amorphous mixed oxide of indium, gallium and zinc in the atomic proportions 1:1:4, O atom (bonded to 2 Ga and 1 Zn; 3.18 Å from the defect) at an O vacancy (charge 0; the missing O was bonded to 1 Ga and 2 Zn; nearest metals Ga at 1.5 Å, Zn at 1.7 Å, Zn at 2.2 Å, Zn at 3.1 Å and Zn at 3.2 Å) / DFT (r2SCAN) (remark: not checked against measurements; a learned potential made the glass; with the core hole its sign may differ) / O 1s binding energy shift without final-state effects, relative to the O average in the defect-free film 0.15 eV / initial-state O 1s core-level binding energy shift relative to the same atom in the defect-free structure -0.20 eV
4H-silicon carbide [P63mc], C-site Al, C_k site, net magnetic moment 0 μB when the charge is +5 and 1 μB when it is +4 / DFT (r2SCAN) (remark: it has rearranged away from the named sites; an unsure charge correction; one charge would lose its carrier to a band; this method missed its lab check) / (5+/4+) defect level above the top of the valence band -0.34 eV / (5+/4+) defect level below the bottom of the conduction band 2.95 eV
amorphous mixed oxide of indium, gallium and zinc in the atomic proportions 3:1:2, Ga atom (bonded to 4 O; 3.60 Å from the defect) at an O vacancy (charge 0; the missing O was bonded to 2 In, 1 Ga and 1 Zn; nearest metals In at 1.7 Å, Ga at 1.8 Å, In at 2.7 Å, Zn at 2.7 Å and Ga at 3.6 Å) / DFT (r2SCAN) (remark: such values missed their lab check; a learned potential made the glass) / ⁷¹Ga quadrupole coupling C_Q (eQV_zz/h) 21.2 MHz / EFG tensor asymmetry 0.06
Mo [Im-3m], randomly placed I atoms on Mo sites, 3.0 per 100 lattice sites, atoms at rest, averaged over directions / LDA + Kubo-Greenwood on PBEsol geometries / ρ_0 26.4 uOhm cm / residual resistivity per unit defect concentration 8.8 μΩ cm per % of sites
Ta5N6 [P63/mcm], Ga hopping between interstitial positions / optB86b-vdW on r2SCAN geometries (remark: not checked against measurements; may be a little too low, as the path may rely on the cell's periodic images) / barrier to migration parallel to the (001) plane 3.84 eV / E_m (3D), upper bound 5.99 eV / transition-state solution energy of Ga, highest saddle, vs. elemental bulk Ga 6.84 eV
HfZrO4 [Pc], Al on Zr's site next to interstitial H, polar orthorhombic phase, Hf and Zr in alternate (001) planes, charge +1, spin 1/2, about C1 symmetry, nucleus: Al with 5 O at 1.85 to 1.97 Å and 1 H at 2.13 Å, part of the defect, 2.52 Å from the atom with the most spin / hybrid DFT (HSE06) (remark: a lower, rearranged state exists) / aluminum-27 nuclear quadrupole coupling eQV_zz/h 5.40 MHz / asymmetry parameter of the electric-field-gradient (EFG) tensor 0.05 / local spin population from Voronoi analysis -0.001 electrons / PAW-sphere s spin population of the atom -0.001 electrons / PAW-sphere p spin population of the atom -0.001 electrons
the reaction CHCHCCHCH* → CHCHCCHC* + H* on Si-terminated HfSi(210) (axes b < c < a) / harmonic transition-state theory on RPBE//rev-vdW-DF2 / log10 k_fwd (s⁻¹) at 200 °C 3.1 / log10 k_fwd (s⁻¹) at 300 °C 4.8 / log10 k_fwd (s⁻¹) at 400 °C 6.0 / log10 k_b (s⁻¹ per site, unit coverages) at 300 °C 5.8
β-Ga2O3 [C2/m], Al on Ga's site next to Zn on Ga's site, charge +1, spin 1, on the Ga site with 4 O at a mean 1.84 Å and the Ga site with 6 O at a mean 2.00 Å, about C1 symmetry, nucleus: O with 3 Ga at 1.87 to 2.03 Å, 3.91 Å from the atom with the most spin / DD-PBE0 on HSE06 geometries / ¹⁷O hyperfine coupling (A_xx + A_yy + A_zz)/3 -28.9 MHz / ¹⁷O dipolar hyperfine coupling T (A∥ = a_iso + 2T) -20.6 MHz / ¹⁷O C_Q 1.12 MHz / local spin population from Voronoi analysis 0.242 electrons
SiH2I adsorbed on silicon-terminated IrSi(011) (lattice axes b < a < c) with a precoverage of 8.9 Cl per nm², cell cross-section 1.57 nm^2 / rev-vdW-DF2 (remark: this method missed its lab check on clean surfaces; an adsorbed state may be short-lived) / ΔΔE_ads vs. clean surface (positive = weaker binding) 0.38 eV
amorphous Ga-Zn-O with Ga:Zn = 5:1, Ga atom (bonded to 4 O; to 5 O without the defect; 2.28 Å from the defect) at an O vacancy (charge +2; the missing O was bonded to 3 Ga and 1 Zn; nearest metals Ga at 1.9 Å, Ga at 2.3 Å, Zn at 2.5 Å, Ga at 2.8 Å and Ga at 3.0 Å) / DFT (r2SCAN) (remark: such values missed their lab check; a learned potential made the glass; includes a lasting rearrangement of the glass) / ⁷¹Ga quadrupole coupling C_Q (eQV_zz/h) -24.2 MHz / EFG tensor asymmetry 0.62
zinc-blende GaAs [F-43m], interstitial Ta, charge +1, spin 1, about C3v symmetry, nucleus: Ga with 4 As at 2.39 to 2.61 Å and 1 Ta at 2.52 Å, 2.52 Å from the atom with the most spin / hybrid DFT (HSE06) / local spin population from Voronoi analysis 0.005 electrons / PAW-sphere s spin population of the atom -0.016 electrons / PAW-sphere p spin population of the atom -0.014 electrons / d-orbital spin population in the atom's PAW sphere 0.010 electrons
amorphous mixed oxide of indium, gallium and zinc in the atomic proportions 1:4:1, Zn atom (bonded to 5 O; 2.75 Å from the defect) at an O vacancy holding one H (charge -1; as H on metal; the missing O was bonded to 1 In, 2 Ga and 1 Zn; nearest metals Zn at 2.1 Å, In at 2.2 Å, Ga at 2.2 Å, Ga at 2.8 Å and Zn at 3.1 Å) / HSE06 on r2SCAN geometries (remark: such values missed their lab check; a learned potential made the glass; it may ionize in a larger cell; metals trap two of the electrons, and in HSE06 such forms are almost never as stable as charge +1) / zinc-67 quadrupolar coupling C_Q -13.9 MHz
α-Al2O3 [R-3c], C on O's site next to Mg on Al's site, charge -1, spin 1, about C1 symmetry, nucleus: Al with 5 O at 1.85 to 1.99 Å and 1 C at 2.07 Å, 2.07 Å from the atom with the most spin / hybrid DFT (HSE06) (remark: the isotropic part lacks core polarization) / smallest-magnitude principal component of A(²⁷Al) 32.0 MHz / ²⁷Al principal hyperfine constant A_ii (middle in magnitude) 32.3 MHz / ²⁷Al principal hyperfine constant A_ii (largest in magnitude) 51.0 MHz
Nb [Im-3m], interstitial Cl at the 1/2⟨111⟩ screw dislocation, Burgers vector 1/2⟨111⟩, line along ⟨111⟩, one defect per 8.5 Å of line / DFT (PBEsol) / shortest interatomic distance to Cl at the core 2.34 Å / Löwdin charge on Cl at the dislocation core 0.40 e / lowest-energy site to core center distance 1.4 Å / ΔV/V (Voronoi) of its most favorable site in the clean core 2.1 %
GaSb [F-43m], under a constant hydrostatic pressure of 4 GPa, in tension along [111], other stresses relaxed, stress and strain counted from the hydrostatic state / DFT (r2SCAN) / transverse strain perpendicular to the loading direction and to [1-10] at 15% tensile strain -2.4 % / transverse strain perpendicular to the loading direction and to [1-10] at 17.5% tensile strain -2.6 % / transverse strain perpendicular to the loading direction and to [1-10] at 20% tensile strain -2.9 % / transverse strain perpendicular to the loading direction and to [1-10] at 22.5% tensile strain -3.1 % / transverse strain perpendicular to the loading direction and to [1-10] at 25% tensile strain -3.4 %
wurtzite Al0.67Sc0.33N(0001) film sandwiched between Ti-terminated TiN(111) electrodes under short-circuit conditions, 8 cation planes thick, ordered alloy with zigzag chains of the rarer cation, rock-salt TiN strained to fit the film, single domain, with 1/3 F added for each outermost cation at its top interface / LDA on r2SCAN+rVV10 geometries (remark: not checked against measurements; the electrode is strained by up to 5.6%; an interface reacted) / E_up − E_down per unit area -0.46 J/m²
(101) surface of α-cristobalite SiO2 with 4.9 Q³ silanols/nm², band of the scissor of SiH2 bonded to Cl and O (one mode per cell) at the reacting site after the step O-SiMe3* + SiH2Cl2 → O-SiH2Cl* + SiMe3Cl (earlier: SiMe3(NMe2) binds at O-H and loses NMe2 as HNMe2), supercell cross-section 1.6 nm² / DFT (PBEsol) (remark: not checked against measurements; the product may have lower forms; rough, from few k-points) / per-cell infrared absorption intensity summed over x and y in the surface plane 19 km/mol
AlSb [F-43m], Cd on Al's site at the Al core of the 90° Shockley partial, Burgers vector 1/6⟨112⟩, line along ⟨110⟩, glide plane (111), core structure: glide set, with the double-period reconstruction, one defect per 17.5 Å of line / HSE06 on r2SCAN geometries (remark: not checked against measurements; includes the potential of a charged line, which depends on the cell) / core-site defect level (+1/-1) above bulk E_v 0.80 eV
Al3Ru2 [I4/mmm], S hopping between interstitial positions / r2SCAN+rVV10 on rescaled r2SCAN geometries (remark: not checked against measurements) / diffusion barrier in the (001) plane without zero-point correction 2.36 eV / migration energy E_m within the (001) plane including r2SCAN ZPE 2.35 eV
cluster of 6 Pd atoms on the clean β-Si3N4(0001) surface, lowest-energy geometry found, no chemical reaction with the support / HSE06+D3(BJ)//r2SCAN+rVV10 (remark: the same calculation in r2SCAN+rVV10 missed its lab check; a larger cell may hold a lower, longer shape; the surface is metastable, as it has a lower form; the flat form isn't level) / energy gain per atom on clustering of isolated adatoms (positive if clustering is favorable) -0.01 eV / E_bind per atom, free-atom reference (positive = stable) 3.74 eV / E_frag (4 + 2 atoms, fragments adsorbed) -0.49 eV
TiN(001)/a-HfO2/TiN(001) stack, interstitial H (3.2 Å into the electrode from the electrode's outer plane; nearest its centre are H at 0.0 Å, Ti at 1.8 Å and Ti at 1.8 Å) in a stack / PBEsol on r2SCAN geometries (remark: atoms' shifts narrowly missed their lab check; one small model of the interface; the stack has a lower, rebuilt form) / defect-induced Ti 2p core-level binding energy shift (initial-state approximation, mean of 4 atoms at 1.8 Å from the defect centre) -0.02 eV / defect-induced N 1s core-level binding energy shift (initial-state approximation, mean of 4 atoms at 2.0 Å from the defect centre) -0.03 eV / defect-induced N 1s core-level binding energy shift (initial-state approximation, mean of 8 atoms at 3.5 Å from the defect centre) -0.03 eV
H/GaN(0001), with the reaction site excluded from the H coverage, reaction B(C2H5)3(g) + NH2* → NH(B(C2H5)2)* + C2H6(g) (exchange with a surface group; the two bonds swap partners) at a surface Ga atom, three out of four top-layer atoms carry H, as does an Ga next to the site, 1.05 nm² simulation cell / r2SCAN+rVV10 (remark: not checked against measurements; the surface rearranged as it relaxed) / reactant adsorption energy (negative if bound) -1.12 eV / energy of the separated products relative to the separated reactants -0.99 eV / reaction energy excluding product desorption (separated reactants to adsorbed products) -1.54 eV / ΔE_des of the gaseous product 0.55 eV
ZrSSe (S-Zr-Se from the bottom) on HfSe2 bilayer with both layers on AbC sites, registry given bottom first, anions in caps, strained to a shared lattice constant a / optB86b-vdW (remark: not checked against measurements) / change in electrostatic potential from the bottom vacuum to the top vacuum -51.8 mV / ω_shear (rigid layers) 16.8 cm-1 / rigid-layer compressional mode frequency 32.6 cm-1
the aqueous cleavage of the In-P bond of In(OH)2(H2O)-PH2 (a cluster model of InP) by H2SO4, 3 further explicit waters, etchant at 1 mol/L, its parts already together, a path on which the metal first binds the new group / ωB97M-V/C-PCM//B3LYP-D4 (remark: this method missed its lab check; the metal has fewer neighbors than in many solids, so may react far more easily than its film; the metal may hold too few waters; ωB97M-V's barriers on metals are below measured ones) / ΔG‡ at 25 °C (maximum rise in G from the reactants or any prior on- or off-path minimum) 97.5 kJ mol⁻¹ / log10(k_Eyring/s⁻¹) per bond at 25 °C with 1 mol/L pre-associated etchant -4.3
amorphous mixed oxide of indium, gallium and zinc in the atomic proportions 3:1:1, In atom (bonded to 6 O; 3.04 Å from the defect) at interstitial H (charge -1; as a hydroxyl; nearest metals In at 2.6 Å, Zn at 2.8 Å, In at 2.8 Å, In at 2.9 Å and In at 3.0 Å) / DFT (r2SCAN) (remark: not checked against measurements; a learned potential made the glass; it may ionize in a larger cell; metals trap two of the electrons, and in HSE06 such forms are almost never as stable as charge +1; includes a lasting rearrangement of the glass; without the cell's charged background, about 0.2 eV higher per unit of positive charge; with the core hole its sign may differ) / In 1s binding energy shift without final-state effects, relative to the In average in the defect-free film -0.04 eV / initial-state In 1s core-level binding energy shift relative to the same atom in the defect-free structure 0.13 eV
gas-phase dissociation AsMe2(NEt2) → AsMe2 + NEt2 / r2SCAN-D4//ωB97X-D3(BJ) (remark: not checked against measurements) / BDE at 0 K 2.09 eV
AlH(CH3)2 adsorbed on Al-terminated θ-CuAl2(001) precovered with 3.8 (Cp) per nm², 1.83 nm² cell / optB88-vdW//rev-vdW-DF2 (remark: the same calculation in rev-vdW-DF2 missed its lab check on clean surfaces; the surface itself rearranges; an adsorbed state may be short-lived; the search may have missed a lower arrangement of the layer; the clean surface's cell may differ in width; it binds differently on the clean surface) / ΔΔE_ads vs. clean surface (positive = weaker binding) 0.63 eV
SiO2 on a Si(110) substrate, Si dangling bond (backed by three Si, a centre of the Pb family) near the interface, 0.9 Å into the Si from interface 1, total charge 0, reaction: Si• + H2S → Si-SH + H / r2SCAN+rVV10 + transition-state theory with a kT/h prefactor (remark: one path at one site in one model; the bonds that change differ from those named; the released atom ends up bonded, not free; the products have a lower arrangement; not checked against measurements) / log10 of the backward rate constant in s⁻¹, including ZPE correction, at 125 °C 7.2 / log10 of the backward rate constant in s⁻¹, including ZPE correction, at 400 °C 9.8
pristine NiAl(110) after an uptake of 4.3 Cl atoms nm⁻², recoil ejection of Cl from the surface, kick along the outward normal to the Cl atom, which has 1 Cl-Ni and 1 Cl-Al bonds to the surface and is outermost, 0.92 nm² cell at 0 K / DFT (r2SCAN) (remark: not checked against measurements) / unrelaxed removal energy of neutral Cl (all atoms fixed) 3.45 eV
single Cr atom adsorbed at an A-type, square-microfaceted step of Cu(111) / DFT (PBEsol) (remark: the same calculation in r2SCAN+rVV10 missed its lab check on barriers) / diffusion barrier for hops on the terrace above the step 0.040 eV / hop barrier for an adatom attached at the step's foot, moving along the step 0.237 eV / E_a for step descent by hopping (initial state at the upper step edge) 0.641 eV / Ehrlich-Schwoebel (ES) barrier, hopping mechanism, as descent saddle minus terrace saddle 0.634 eV / step-down diffusion barrier via atomic exchange, relative to the upper-edge site 0.469 eV / Ehrlich–Schwoebel barrier for exchange (step-descent saddle energy minus terrace saddle energy) 0.462 eV
dangling bond on twofold Hf-coordinated O with H added near the interface between amorphous HfO2 and a WS2 monolayer, 1.5 angstroms inside the HfO2 (amorphous) from interface 2 / r2SCAN+rVV10 (remark: one site in one model; a lower structure may be missing; not checked against measurements) / passivation reaction energy (negative if exothermic) exchanging atoms with H2 molecules at a Fermi level at mid-gap of monolayer WS2 -1.61 eV
tetragonal strontium titanate [I4/mcm], Ti-site Ru, charge +2, spin 1, about C1 symmetry, nucleus: O with 1 Ru at 1.91 Å, 1 Ti at 2.09 Å and 3 Sr at 2.75 to 2.79 Å, 1.91 Å from the atom with the most spin / DD-PBE0 on HSE06 geometries (remark: some of the distortion may be the host's own) / ¹⁷O hyperfine coupling (A_xx + A_yy + A_zz)/3 -4.65 MHz / ¹⁷O dipolar hyperfine coupling T (A∥ = a_iso + 2T) 7.56 MHz / ¹⁷O C_Q -4.87 MHz / local spin population from Voronoi analysis 0.182 electrons